First-principles data

Within HSE06 hybrid DFT, TiCsTe2 (C2/c) is found to have a formation energy per atom of -1.10 eV per atom.

TmNaS2O8 (P21/m) was studied in DFT (PBEsol), where its cell volume per atom equals 12.8 Å³/atom.

Zn2Ni3Zr(10-10) surface (P-3m1) (10.8 Å thick film) was studied in AM05, where its density of states within about 0.2 eV of the Fermi energy equals 0.659 states/eV per atom.

Within r2SCAN meta-GGA, GaPd6CaSr (Cm) is found to have a polycrystalline transverse sound velocity of 2.054 km s⁻¹ and a Debye temperature from elastic wave velocities of 259.4 K.

Within DFT (PBEsol), BaLi2SiTe4(100) surface (I-42m) (7.5 Å thick film) is found to have an EA of 3.99 eV.

A neutral vacancy on the indium sublattice (5-fold site) in In3MgBa (I4mm) (periodic cell with 25 atoms) was studied in r2SCAN meta-GGA, where its mean outward relaxation of the nearest neighbours around the defect equals -0.213 angstrom and its largest displacement magnitude among host-lattice atoms equals 0.278 angstrom.

Within HISS, YHOS (P21/m) is found to have a computed energy band gap of 4.18 eV.

Within rev-vdW-DF2, a (100)-oriented slab of AlPt2 (roughly 11 Å in thickness, outermost Pt sites occupied by Au) is found to have a density of states within about 0.2 eV of the Fermi energy of 0.439 states/eV per atom.

PdY2Ge2 (P4/mbm) was studied in HSE06 hybrid DFT, where its density of states within about 0.2 eV of the Fermi energy equals 0.464 states/eV per atom.

GaRhSr(101) surface (P4/nmm) (7.5 Å thick film) was studied in r2SCAN+SOC, where its work function equals 3.57 eV.

A (100)-oriented slab of Al4CuRu (roughly 12 Å in thickness, outermost Al sites occupied by In) was studied in r2SCAN meta-GGA (remark: doubtful), where its density of states within about 0.2 eV of the Fermi energy equals 0.389 states/eV per atom.

Within HSE12s, a neutral vacancy on the magnesium sublattice in Pd6MnMg (I4mm) (periodic cell with 32 atoms) (remark: doubtful: the cells may be in different spin or electronic states, so their differences needn't come from the stated change) is found to have a density of states within about 0.4 eV of the Fermi energy of 0.321 states/eV per atom, a spin polarization ratio near the Fermi energy of -37.35 % and a M_tot per cell of 24.36 Bohr magnetons.

Within DFT-LDA, bismuth on the magnesium site in hexagonal magnesium diboride (1 in every 8 substituted) is found to have a substitutional energy of 3.59 eV.

Antimony on the tellurium site (site 2 of 4) in Zn5HgTe6 (R3) (1 in every 12 substituted) was studied in HSE06 hybrid DFT, where its substitutional energy equals 1.87 eV.

Within SCAN, a neutral vacancy on the silicon sublattice (site 3 of 5) in Si5C3 (P3m1) (32-atom supercell, Si-rich conditions) (remark: doubtful: it includes the strain energy of another functional's geometry) is found to have a formation enthalpy of -2.06 eV.

La2PTe(11-20) surface (R3m) (12.7 Å thick film) was studied in r2SCAN meta-GGA, where its mean NN distance equals 2.954 angstrom, its slab thickness between the outermost nuclei equals 11.08 angstrom and its minimum nearest-neighbour distance equals 2.794 angstrom.

Within HSEsol, a neutral vacancy on the sulfur sublattice (site 4 of 4) in Pt4S4Se3Te (P3m1) (periodic cell with 36 atoms) is found to have a density of states within about 0.4 eV of the Fermi energy of 0.130 states/eV per atom.

Within HSE06 hybrid DFT, a neutral vacancy on the barium sublattice (next to 4 Ba and 4 Sr) in SrBa3 (Cmcm) (periodic cell with 32 atoms) is found to have a density of states within about 0.4 eV of the Fermi energy of 1.297 states/eV per atom.

Within HSE06 hybrid DFT, Ge substituting for Al in HfCu2Al (P63/mmc) (1 in 8) (remark: doubtful: it includes the strain energy of another functional's geometry) is found to have a substitutional energy of 0.13 eV.

Within PET-OMat-S (machine-learned potential), RuSc5 (P-1) is found to have an incompressibility of 61 GPa.

Within DFT-LDA, a (100) film of YAu (about 11 Å thick, with Co for the outermost Au) is found to have a density of states within about 0.2 eV of the Fermi energy of 0.820 states/eV per atom, a spin polarization ratio near the Fermi energy of -8.69 % and a largest on-site spin moment of 0.838 Bohr magnetons.

Within HISS+SOC, the (010) surface of TiPdSi (Pnma) (7.5 Å film) (remark: doubtful: it includes the strain energy of another functional's geometry) is found to have a γ_surf of 2.44 J/m2.

GaAlIn2S4 (C2) was studied in HSE06 hybrid DFT, where its computed energy band gap equals 1.43 eV.

A neutral vacancy on the strontium sublattice in Zn4MgSr2Si3 (P-4m2) (periodic cell with 30 atoms) was studied in HSE06 hybrid DFT, where its density of states within about 0.4 eV of the Fermi energy equals 0.246 states/eV per atom.